DFT results

With DFT-r2SCAN, we obtain for tetragonal Zn₃Cu (I4/mmm) a ρ_calc of 8.237 g cm⁻³, a mean nearest-neighbour distance of 2.643 Å, an a of 3.747 Å, a c-axis lattice parameter of 7.456 Å and a mean Zn-site bond distance (CN = 12) of 2.645 Å. Calculations on monoclinic MgHgTe₂ (C2/m) with DFT-PBEsol yield a ρ_calc of 6.931 g cm⁻³, a mean nearest-neighbour distance of 2.752 Å, a b lattice parameter of 4.230 Å, an angle between the a and c axes of the conventional cell of 100.5 ° and a mean Te-site bond distance (CN = 4) of 2.901 Å. Calculations on monoclinic BaSbO₃ (C2/m) with DFT-r2SCAN yield a ρ_calc of 6.683 g cm⁻³, a mean nearest-neighbour distance of 2.194 Å, an a of 10.38 Å, a b lattice parameter of 5.992 Å, a c-axis lattice parameter of 6.014 Å and an angle between the a and c axes of the conventional cell of 125.3 °. Calculations on orthorhombic CaAg₂SiS₄ (I222) with DFT-r2SCAN yield a ρ_calc of 4.029 g cm⁻³, a mean nearest-neighbour distance of 2.325 Å, an a of 6.816 Å, a b lattice parameter of 7.022 Å, a c-axis lattice parameter of 7.099 Å and a mean Ca-site bond distance (CN = 8) of 3.142 Å. Calculations on BaCd2 (Fd-3m) with DFT-r2SCAN yield a ρ_calc of 6.576 g cm⁻³, a mean nearest-neighbour distance of 3.369 Å, an a of 9.011 Å and a mean Cd-site bond distance (CN = 6) of 3.186 Å. With DFT-r2SCAN, we obtain for tetragonal LaFeGa₅ (P4/mmm) (remark: not the ground state; doubtful) a ρ_calc of 6.915 g cm⁻³, a mean nearest-neighbour distance of 2.651 Å, an a of 4.310 Å, a c-axis lattice parameter of 7.023 Å and a mean Fe-site bond distance (CN = 8) of 2.492 Å. With DFT-r2SCAN, we obtain for tetragonal SrTiPt₂Ga (I4̄m2) a ρ_calc of 9.838 g cm⁻³, a mean nearest-neighbour distance of 2.720 Å, an a of 4.166 Å, a c-axis lattice parameter of 11.58 Å and a mean Ga-site bond distance (CN = 4) of 2.589 Å. With DFT-r2SCAN, we obtain for tetragonal SiTiN₂O (I4mm) a ρ_calc of 3.236 g cm⁻³, a mean nearest-neighbour distance of 1.760 Å, an a of 3.565 Å, a c-axis lattice parameter of 9.689 Å and a mean Si-site bond distance (CN = 5) of 1.819 Å. With DFT-r2SCAN, we obtain for monoclinic MoP₄ (C2/m) a ρ_calc of 4.466 g cm⁻³, a mean nearest-neighbour distance of 2.243 Å, an a of 10.06 Å, a b lattice parameter of 3.298 Å, a c-axis lattice parameter of 5.200 Å and an angle between the a and c axes of the conventional cell of 108.7 °. Calculations on rhombohedral Sr₂Ir₃Ag (R3̄m) with DFT-PBEsol yield a ρ_calc of 12.34 g cm⁻³, a mean nearest-neighbour distance of 2.869 Å, an a of 5.400 Å, a c-axis lattice parameter of 13.75 Å and a mean Ag-site bond distance (CN = 6) of 2.771 Å. With DFT-r2SCAN, we obtain for orthorhombic La₂Se₃S (Imm2) a ρ_calc of 5.189 g cm⁻³, a mean nearest-neighbour distance of 2.713 Å, an a of 4.313 Å, a b lattice parameter of 13.80 Å, a c-axis lattice parameter of 5.881 Å and a mean nearest-neighbour distance of Se of 2.713 Å. With r2SCAN+D3(BJ), we obtain for monoclinic TaPt₂S₃Te₂Se (Cm) a ρ_calc of 8.383 g cm⁻³, a mean nearest-neighbour distance of 2.462 Å, an a of 13.08 Å, a b lattice parameter of 3.620 Å, a c-axis lattice parameter of 8.721 Å and an angle between the a and c axes of the conventional cell of 106.1 °. With DFT-HSE06, we obtain for Y3Sc2Al2N7 (I4/mmm) a ρ_calc of 4.958 g cm⁻³, a mean nearest-neighbour distance of 2.132 Å, an a of 3.286 Å, a c-axis lattice parameter of 31.56 Å and a mean Al-site bond distance (CN = 6) of 2.252 Å. With DFT-r2SCAN, we obtain for cubic Cu₇AgP₄ (P4̄3m) a ρ_calc of 6.641 g cm⁻³, a mean nearest-neighbour distance of 2.364 Å, an a of 5.531 Å, a mean Cu–neighbor distance (4 nearest neighbors) of 2.383 Å and a mean Ag–neighbor distance (4 nearest neighbors) of 2.490 Å. With DFT-r2SCAN, we obtain for orthorhombic InGaAlSb₃ (C222₁) a ρ_calc of 5.147 g cm⁻³, a mean nearest-neighbour distance of 2.691 Å, an a of 6.300 Å, a b lattice parameter of 18.79 Å, a c-axis lattice parameter of 6.287 Å and a mean Sb-site bond distance (CN = 4) of 2.723 Å. With DFT-r2SCAN, we obtain for rhombohedral Sr₄N₂ClI (R3̄m) a ρ_calc of 4.474 g cm⁻³, a mean nearest-neighbour distance of 2.806 Å, an a of 3.959 Å, a c-axis lattice parameter of 44.36 Å and a mean Sr-site bond distance (CN = 3) of 2.644 Å. With DFT-r2SCAN, we obtain for W2AlC (P63/mmc) a ρ_calc of 12.83 g cm⁻³, a mean nearest-neighbour distance of 2.286 Å, an a of 2.982 Å, a c-axis lattice parameter of 13.68 Å and a mean W-site bond distance (CN = 3) of 2.123 Å. Calculations on MoCu (Pmma) with DFT-r2SCAN yield a ρ_calc of 9.736 g cm⁻³, a mean nearest-neighbour distance of 2.602 Å, an a of 4.362 Å, a b lattice parameter of 2.626 Å, a c-axis lattice parameter of 4.750 Å and a mean Cu-site bond distance (CN = 12) of 2.677 Å. With DFT-r2SCAN, we obtain for tetragonal Al₇P₂As₂Sb₃ (I4̄m2) a ρ_calc of 3.664 g cm⁻³, a mean nearest-neighbour distance of 2.495 Å, an a of 4.126 Å, a c-axis lattice parameter of 40.78 Å and a mean Al-site bond distance (CN = 4) of 2.528 Å. Calculations on triclinic RuAs₄ (P1̄) with DFT-HSE06 yield a ρ_calc of 7.092 g cm⁻³, a mean nearest-neighbour distance of 2.410 Å, an a of 5.037 Å, a b lattice parameter of 7.581 Å, a c-axis lattice parameter of 8.046 Å and a mean As–neighbor distance (4 nearest neighbors) of 2.456 Å. Calculations on monoclinic Sr₂MgCd₃In₂Sn₂ (C2) with DFT-PBEsol yield a ρ_calc of 6.217 g cm⁻³, a mean nearest-neighbour distance of 2.967 Å, an a of 6.577 Å, a b lattice parameter of 12.42 Å, a c-axis lattice parameter of 6.565 Å and an angle between the a and c axes of the conventional cell of 90.02 °. Calculations on ZrNb5C6 (P4/mmm) with DFT-PBEsol yield a ρ_calc of 7.709 g cm⁻³, a mean nearest-neighbour distance of 2.221 Å, an a of 3.173 Å, a c-axis lattice parameter of 13.43 Å and a mean Nb-site bond distance (CN = 6) of 2.239 Å. With DFT-r2SCAN, we obtain for orthorhombic TiRhPtAu (Pmmm) a ρ_calc of 14.85 g cm⁻³, a mean nearest-neighbour distance of 2.736 Å, an a of 3.777 Å, a b lattice parameter of 3.958 Å, a c-axis lattice parameter of 4.060 Å and a mean Ti-site bond distance (CN = 12) of 2.781 Å. With DFT-PBEsol, we obtain for hexagonal Ni₂Ir (P6̄m2) a ρ_calc of 14.36 g cm⁻³, a mean nearest-neighbour distance of 2.496 Å, an a of 2.618 Å, a c-axis lattice parameter of 12.06 Å and a mean Ni-site bond distance (CN = 12) of 2.558 Å. Calculations on rhombohedral Ta₂V₃Re (R3̄m) with DFT-r2SCAN yield a ρ_calc of 12.73 g cm⁻³, a mean nearest-neighbour distance of 2.672 Å, an a of 5.060 Å, a c-axis lattice parameter of 12.37 Å and a mean Re-site bond distance (CN = 6) of 2.527 Å. When BaO (halite, Fm-3m) is measured, the density is 6.09 g/cm³ (calculated from molar volume). With DFT-r2SCAN, we obtain for hexagonal BaO (P6₃/m) a ρ_calc of 3.990 g cm⁻³, a mean nearest-neighbour distance of 2.567 Å, an a of 10.02 Å, a c-axis lattice parameter of 4.403 Å and a minimum nearest-neighbour distance for Ba of 2.567 Å. Experiment gives Sb2O3 (valentinite, Pccn) a density of 5.7 g/cm³. Calculations on Sb2O3 (P21/c) with DFT-PBEsol yield a ρ_calc of 5.886 g cm⁻³, a mean nearest-neighbour distance of 2.020 Å, an a of 5.527 Å, a c-axis lattice parameter of 7.401 Å and an angle between the a and c axes of the conventional cell of 113.8 °. Calculations on orthorhombic Cu₂GeO₃ (Imm2) with DFT-r2SCAN yield a ρ_calc of 5.788 g cm⁻³, a mean nearest-neighbour distance of 1.822 Å, an a of 2.998 Å, a b lattice parameter of 10.92 Å, a c-axis lattice parameter of 4.342 Å and a mean O-site bond distance (CN = 4) of 2.060 Å. Calculations on tetragonal Ag₁₀CoNi (I4/mmm) with DFT-r2SCAN yield a ρ_calc of 10.19 g cm⁻³, a mean nearest-neighbour distance of 2.778 Å, an a of 4.063 Å, a c-axis lattice parameter of 23.63 Å and a mean Ag-site bond distance (CN = 12) of 2.865 Å. With DFT-r2SCAN, we obtain for tetragonal LaHfGe (P4/nmm) a ρ_calc of 8.550 g cm⁻³, a mean nearest-neighbour distance of 2.974 Å, an a of 4.288 Å, a c-axis lattice parameter of 8.239 Å and a mean Hf-site bond distance (CN = 8) of 2.949 Å. Calculations on orthorhombic Y₂Fe₂BC (Imma) with DFT-r2SCAN yield a ρ_calc of 5.588 g cm⁻³, a mean nearest-neighbour distance of 2.235 Å, an a of 4.925 Å, a b lattice parameter of 4.926 Å, a c-axis lattice parameter of 15.30 Å and a mean B–neighbor distance (4 nearest neighbors) of 2.008 Å. Calculations on cubic RbLi₂As (Fm3̄m) with DFT-PBEsol yield a ρ_calc of 3.424 g cm⁻³, a mean nearest-neighbour distance of 3.017 Å, an a of 6.966 Å and a mean Li-site bond distance (CN = 8) of 3.017 Å.